Simulation summary

According to r2SCAN and r2SCAN+rVV10, AgAlSnTe4 in I-4 (remark: signs depend on the cell's orientation) has an electronic EO coefficient r41^el of -6.44 pm/V, an electronic EO coefficient r63^el of -6.61 pm/V, an electronic EO coefficient r51^el of 1.59 pm/V and an electronic EO coefficient r13^el of 1.63 pm/V.
At the r2SCAN and r2SCAN+rVV10 level, MgCdTeSe in Cc, #9 (remark: signs depend on the cell's orientation) shows an electronic EO coefficient r23^el of 2.49 pm/V, an electronic EO coefficient r13^el of -2.46 pm/V, an electronic EO coefficient r42^el of 2.48 pm/V, an electronic EO coefficient r51^el of -2.44 pm/V, an electronic EO coefficient r53^el of 0.20 pm/V and an electronic EO coefficient r11^el of -0.40 pm/V.
According to r2SCAN, YBi3V4O16 (yttrium bismuth vanadium oxide) in C222, #21 (remark: signs depend on the cell's orientation) has an electronic EO coefficient r41^el of 0.32 pm/V, an electronic EO coefficient r63^el of 0.25 pm/V and an electronic EO coefficient r52^el of 0.25 pm/V.
At the r2SCAN and r2SCAN+rVV10 level, intermetallic BaCaAuBi in F-43m, #216 (remark: signs depend on the cell's orientation) shows an electronic EO coefficient r41^el of 0.86 pm/V.
According to r2SCAN, TbBS3 in Pna2_1, #33 (remark: signs depend on the cell's orientation) has an electronic EO coefficient r42^el of -1.73 pm/V, an electronic EO coefficient r23^el of -1.74 pm/V, an electronic EO coefficient r33^el of 1.46 pm/V, an electronic EO coefficient r13^el of 0.53 pm/V and an electronic EO coefficient r51^el of 0.50 pm/V.
At the r2SCAN level, ZnTiN2 (zinc titanium nitride) in P3m1, #156 (remark: signs depend on the cell's orientation) shows an electronic EO coefficient r51^el of 0.84 pm/V, an electronic EO coefficient r22^el of -0.59 pm/V, an electronic EO coefficient r13^el of 0.62 pm/V and an electronic EO coefficient r33^el of -1.81 pm/V.
According to r2SCAN and r2SCAN+rVV10, AgCd2GaTe4 (silver cadmium gallium telluride) in I-42m, #121 (remark: signs depend on the cell's orientation) has an electronic EO coefficient r41^el of 5.65 pm/V and an electronic EO coefficient r63^el of 5.63 pm/V.
According to r2SCAN, SrTi2O5 (strontium titanium oxide) in C2, #5 (remark: signs depend on the cell's orientation) has an electronic EO coefficient r22^el of 1.83 pm/V, an electronic EO coefficient r43^el of 0.36 pm/V, an electronic EO coefficient r32^el of 0.40 pm/V, an electronic EO coefficient r12^el of 0.41 pm/V, an electronic EO coefficient r63^el of 0.01 pm/V and an electronic EO coefficient r61^el of 0.38 pm/V.
At the r2SCAN level, Zn2AlO2N in Cmc2_1, #36 (remark: signs depend on the cell's orientation) shows an electronic EO coefficient r33^el of -1.31 pm/V, an electronic EO coefficient r13^el of 0.36 pm/V, an electronic EO coefficient r51^el of 0.36 pm/V, an electronic EO coefficient r23^el of -0.07 pm/V and an electronic EO coefficient r42^el of -0.07 pm/V.
According to r2SCAN, Ba2WO3F4 in Cc, #9 (remark: signs depend on the cell's orientation) has an electronic EO coefficient r33^el of 0.76 pm/V, an electronic EO coefficient r23^el of 0.58 pm/V, an electronic EO coefficient r31^el of -0.28 pm/V, an electronic EO coefficient r21^el of -0.12 pm/V, an electronic EO coefficient r53^el of -0.23 pm/V and an electronic EO coefficient r42^el of 0.51 pm/V.
At the r2SCAN and r2SCAN+rVV10 level, MgHg2S3 in Imm2 (remark: signs depend on the cell's orientation) shows an electronic EO coefficient r51^el of 3.27 pm/V, an electronic EO coefficient r13^el of 3.05 pm/V, an electronic EO coefficient r42^el of -3.43 pm/V, an electronic EO coefficient r23^el of -3.39 pm/V and an electronic EO coefficient r33^el of -0.23 pm/V.
At the r2SCAN and r2SCAN+rVV10 level, CdZn2Te3 (cadmium zinc telluride) in Cc, #9 (remark: signs depend on the cell's orientation) shows an electronic EO coefficient r33^el of -4.46 pm/V, an electronic EO coefficient r11^el of 3.22 pm/V, an electronic EO coefficient r62^el of -3.20 pm/V, an electronic EO coefficient r21^el of -3.18 pm/V, an electronic EO coefficient r23^el of 2.25 pm/V and an electronic EO coefficient r42^el of 2.28 pm/V.
At the r2SCAN level, Sr2TaN3 (strontium tantalum nitride) in Cmc2_1, #36 (remark: signs depend on the cell's orientation) shows an electronic EO coefficient r33^el of 1.85 pm/V, an electronic EO coefficient r23^el of -0.88 pm/V, an electronic EO coefficient r42^el of -0.86 pm/V, an electronic EO coefficient r13^el of -0.34 pm/V and an electronic EO coefficient r51^el of -0.34 pm/V.
According to r2SCAN and r2SCAN+rVV10, C2H2O4Pb in P2_12_12_1, #19 (remark: signs depend on the cell's orientation) has an electronic EO coefficient r63^el of -0.05 pm/V, an electronic EO coefficient r52^el of -0.05 pm/V and an electronic EO coefficient r41^el of -0.05 pm/V.
At the r2SCAN level, CaAl2SiO6 in C2 (remark: signs depend on the cell's orientation) shows an electronic EO coefficient r22^el of 0.22 pm/V, an electronic EO coefficient r43^el of -0.15 pm/V, an electronic EO coefficient r32^el of -0.15 pm/V, an electronic EO coefficient r63^el of -0.01 pm/V, an electronic EO coefficient r12^el of -0.01 pm/V and an electronic EO coefficient r41^el of -0.01 pm/V.
At the r2SCAN and r2SCAN+rVV10 level, MgGa2Te4 in I-42m (remark: signs depend on the cell's orientation) shows an electronic EO coefficient r63^el of 3.97 pm/V and an electronic EO coefficient r41^el of 4.28 pm/V.